Calculated properties

O vacancy in amorphous In–Ga–Zn–O with a cation ratio In:Ga:Zn of 2:3:1, model 6 (174 atoms/cell) | r²SCAN + transition-state theory (remark: a learned potential made the glass; not checked against measurements; a lower path may be missing) | log10 of the defect's diffusivity in cm²/s (at 100 °C, Fermi level at the conduction band minimum, with trapping at charge 0): -27.2 | log10 of the defect's diffusivity in cm²/s (at 200 °C, Fermi level at the conduction band minimum, with trapping at charge 0): -21.6 | log10 of the defect's diffusivity in cm²/s (at 300 °C, Fermi level at the conduction band minimum, with trapping at charge 0): -18.0 | log10 of the defect's diffusivity in cm²/s (at 400 °C, Fermi level at the conduction band minimum, with trapping at charge 0): -15.4
H_i in a-In-Ga-O (In:Ga = 1:2), model 6 (180 atoms/cell) | HSE06 + transition-state theory with r²SCAN prefactors (remark: a learned potential made the glass; the activation energy is too high, to judge by measurements) | log10 of the defect's diffusivity in cm²/s (at 100 °C, Fermi level at the conduction band minimum, with trapping at charge -1): -17.3 | log10 of the defect's diffusivity in cm²/s (at 200 °C, Fermi level at the conduction band minimum, with trapping at charge -1): -14.0 | log10 of the defect's diffusivity in cm²/s (at 300 °C, Fermi level at the conduction band minimum, with trapping at charge -1): -11.8 | log10 of the defect's diffusivity in cm²/s (at 400 °C, Fermi level at the conduction band minimum, with trapping at charge -1): -10.3
amorphous Ga2O3 with an O vacancy, model 1 (180 atoms/cell) | HSE06 + transition-state theory with r²SCAN prefactors (remark: a learned potential made the glass; not checked against measurements; the highest saddle's energy is only estimated) | log10 of the defect's diffusivity in cm²/s (charge +2, at 100 °C): -27.9 | log10 of the defect's diffusivity in cm²/s (charge +2, at 200 °C): -22.1 | log10 of the defect's diffusivity in cm²/s (charge +2, at 300 °C): -18.3 | log10 of the defect's diffusivity in cm²/s (charge +2, at 400 °C): -15.6
interstitial H in amorphous Ga-Zn oxide (Ga:Zn = 1:2), 156-atom sample no. 6 | DD-PBE0 + transition-state theory with r²SCAN prefactors (remark: a learned potential made the glass; the activation energy is too high, to judge by measurements; a lower path may be missing) | log10 of the defect's diffusivity in cm²/s (charge +1, at 100 °C): -17.5 | log10 of the defect's diffusivity in cm²/s (charge +1, at 200 °C): -14.0 | log10 of the defect's diffusivity in cm²/s (charge +1, at 300 °C): -11.6 | log10 of the defect's diffusivity in cm²/s (charge +1, at 400 °C): -10.0
interstitial H in a-InGaZnO4 cooled at a rate of 270 K ps⁻¹, model 6 (168 atoms/cell) | DD-PBE0 + transition-state theory with r²SCAN prefactors (remark: a learned potential made the glass; the activation energy is too high, to judge by measurements) | log10 of the defect's diffusivity in cm²/s (at 300 °C, Fermi level at the conduction band minimum, with trapping at charge -1): -13.5
H interstitial in 2:2:1 (In:Ga:Zn) amorphous In-Ga-Zn oxide, model 1 (168 atoms/cell) | HSE06 + transition-state theory with r²SCAN prefactors (remark: a learned potential made the glass; the activation energy is too high, to judge by measurements) | log10 of the defect's diffusivity in cm²/s (charge +1, at 100 °C): -17.9 | log10 of the defect's diffusivity in cm²/s (charge +1, at 200 °C): -14.2 | log10 of the defect's diffusivity in cm²/s (charge +1, at 300 °C): -11.9 | log10 of the defect's diffusivity in cm²/s (charge +1, at 400 °C): -10.3
O-vacancy defect in an a-Ga-Zn-O film composition of Ga:Zn = 1:5 (atomic), model 7 (150 atoms/cell) | DD-PBE0 + transition-state theory with r²SCAN prefactors (remark: a learned potential made the glass; not checked against measurements; corrected for the glass's own relaxation) | log10 of the defect's diffusivity in cm²/s (at 100 °C, Fermi level at the conduction band minimum, with trapping at charge 0): -30.1 | log10 of the defect's diffusivity in cm²/s (at 200 °C, Fermi level at the conduction band minimum, with trapping at charge 0): -24.1 | log10 of the defect's diffusivity in cm²/s (at 300 °C, Fermi level at the conduction band minimum, with trapping at charge 0): -20.1 | log10 of the defect's diffusivity in cm²/s (at 400 °C, Fermi level at the conduction band minimum, with trapping at charge 0): -17.3
O-vacancy defect in an a-In-Ga-O film composition of In:Ga = 1:5 (atomic), model 6 (180 atoms/cell) | HISS + transition-state theory with r²SCAN prefactors (remark: a learned potential made the glass; not checked against measurements; corrected for the glass's own relaxation) | log10 of the defect's diffusivity in cm²/s (at 100 °C, Fermi level at the conduction band minimum, with trapping at charge 0): -42.3 | log10 of the defect's diffusivity in cm²/s (at 200 °C, Fermi level at the conduction band minimum, with trapping at charge 0): -33.5 | log10 of the defect's diffusivity in cm²/s (at 300 °C, Fermi level at the conduction band minimum, with trapping at charge 0): -27.7 | log10 of the defect's diffusivity in cm²/s (at 400 °C, Fermi level at the conduction band minimum, with trapping at charge 0): -23.7
O vacancy in amorphous In–Ga–Zn–O with a cation ratio In:Ga:Zn of 2:1:3, model 5 (162 atoms/cell) | HSE06 (relaxed in HSE06) + transition-state theory with r²SCAN prefactors (remark: a learned potential made the glass; not checked against measurements) | log10 of the defect's diffusivity in cm²/s (at 100 °C, Fermi level at the conduction band minimum, with trapping at charge 0): -21.3 | log10 of the defect's diffusivity in cm²/s (at 200 °C, Fermi level at the conduction band minimum, with trapping at charge 0): -17.3 | log10 of the defect's diffusivity in cm²/s (at 300 °C, Fermi level at the conduction band minimum, with trapping at charge 0): -14.6 | log10 of the defect's diffusivity in cm²/s (at 400 °C, Fermi level at the conduction band minimum, with trapping at charge 0): -12.7
H_i in a-In-Zn-O (In:Zn = 1:2), sample-averaged | HSE06 (relaxed in HSE06) + transition-state theory with r²SCAN prefactors (remark: a learned potential made the glass; the activation energy is too high, to judge by measurements) | log10 of the defect's diffusivity in cm²/s (at 100 °C, Fermi level at the conduction band minimum, with trapping at charge -1): -17.9 | log10 of the defect's diffusivity in cm²/s (at 200 °C, Fermi level at the conduction band minimum, with trapping at charge -1): -14.3 | log10 of the defect's diffusivity in cm²/s (at 300 °C, Fermi level at the conduction band minimum, with trapping at charge -1): -12.0 | log10 of the defect's diffusivity in cm²/s (at 400 °C, Fermi level at the conduction band minimum, with trapping at charge -1): -10.4
H_i in a-In-Zn-O (In:Zn = 2:1), model 6 (168 atoms/cell) | HSE06 + transition-state theory with r²SCAN prefactors (remark: a learned potential made the glass; the activation energy is too high, to judge by measurements) | log10 of the defect's diffusivity in cm²/s (charge +1, at 100 °C): -15.2 | log10 of the defect's diffusivity in cm²/s (charge +1, at 200 °C): -12.4 | log10 of the defect's diffusivity in cm²/s (charge +1, at 300 °C): -10.6 | log10 of the defect's diffusivity in cm²/s (charge +1, at 400 °C): -9.3
H interstitial in 1:3:2 (In:Ga:Zn) amorphous In-Ga-Zn oxide, model 2 (168 atoms/cell) | HSE06 (relaxed in HSE06) + transition-state theory with r²SCAN prefactors (remark: a learned potential made the glass; the activation energy is too high, to judge by measurements) | log10 of the defect's diffusivity in cm²/s (charge +1, at 100 °C): -19.2 | log10 of the defect's diffusivity in cm²/s (charge +1, at 200 °C): -15.3 | log10 of the defect's diffusivity in cm²/s (charge +1, at 300 °C): -12.7 | log10 of the defect's diffusivity in cm²/s (charge +1, at 400 °C): -11.0
O vacancy in amorphous In–Ga–Zn–O with a cation ratio In:Ga:Zn of 4:2:3, sample-averaged | r²SCAN + transition-state theory (remark: a learned potential made the glass; not checked against measurements) | log10 of the defect's diffusivity in cm²/s (at 100 °C, Fermi level at the conduction band minimum, with trapping at charge 0): -18.9 | log10 of the defect's diffusivity in cm²/s (at 200 °C, Fermi level at the conduction band minimum, with trapping at charge 0): -15.2 | log10 of the defect's diffusivity in cm²/s (at 300 °C, Fermi level at the conduction band minimum, with trapping at charge 0): -12.8 | log10 of the defect's diffusivity in cm²/s (at 400 °C, Fermi level at the conduction band minimum, with trapping at charge 0): -11.1
O vacancy in amorphous In–Ga–Zn–O with a cation ratio In:Ga:Zn of 1:3:6, model 6 (154 atoms/cell) | HISS + transition-state theory with r²SCAN prefactors (remark: a learned potential made the glass; not checked against measurements; corrected for the glass's own relaxation) | log10 of the defect's diffusivity in cm²/s (at 100 °C, Fermi level at the conduction band minimum, with trapping at charge 0): -31.5 | log10 of the defect's diffusivity in cm²/s (at 200 °C, Fermi level at the conduction band minimum, with trapping at charge 0): -25.4 | log10 of the defect's diffusivity in cm²/s (at 300 °C, Fermi level at the conduction band minimum, with trapping at charge 0): -21.5 | log10 of the defect's diffusivity in cm²/s (at 400 °C, Fermi level at the conduction band minimum, with trapping at charge 0): -18.7
O-vacancy defect in an a-In-Zn-O film composition of In:Zn = 1:1 (atomic), model 1 (162 atoms/cell) | DD-PBE0 + transition-state theory with r²SCAN prefactors (remark: a learned potential made the glass; not checked against measurements; corrected for the glass's own relaxation) | log10 of the defect's diffusivity in cm²/s (at 100 °C, Fermi level at the conduction band minimum, with trapping at charge 0): -16.4 | log10 of the defect's diffusivity in cm²/s (at 200 °C, Fermi level at the conduction band minimum, with trapping at charge 0): -13.3 | log10 of the defect's diffusivity in cm²/s (at 300 °C, Fermi level at the conduction band minimum, with trapping at charge 0): -11.3 | log10 of the defect's diffusivity in cm²/s (at 400 °C, Fermi level at the conduction band minimum, with trapping at charge 0): -9.9
an O vacancy in amorphous Ga-Zn oxide (Ga:Zn = 5:1), mean over samples | r²SCAN + transition-state theory (remark: a learned potential made the glass; not checked against measurements) | log10 of the defect's diffusivity in cm²/s (at 100 °C, Fermi level at the conduction band minimum, with trapping at charge 0): -25.7 | log10 of the defect's diffusivity in cm²/s (at 200 °C, Fermi level at the conduction band minimum, with trapping at charge 0): -20.4 | log10 of the defect's diffusivity in cm²/s (at 300 °C, Fermi level at the conduction band minimum, with trapping at charge 0): -17.0 | log10 of the defect's diffusivity in cm²/s (at 400 °C, Fermi level at the conduction band minimum, with trapping at charge 0): -14.6